- Al2Cd2Te5 (C2), share: 35: HSE06 with 35% exact exchange Eg (HSE06, α = 35%) 2.63 eV
- AuK2Sb (Cmcm), share: 35: HSE06 with 35% exact exchange Eg (HSE06, α = 35%) 1.68 eV